Calculated properties

Within r²SCAN, interstitial F impurity at the asymmetric Σ75 grain boundary (3 -4 0)/(2 -11 10) of bcc Mo, misorientation angle 52.2° (site ranked 3 of 129 from the most stable by a learned potential, 0.67 solute atoms per nm²) is found to have a closest F-Mo approach of 2.14 Å, a net atomic charge of the F solute from Bader analysis of -0.81 e and a Voronoi volume of the F solute of 13.7 Å3.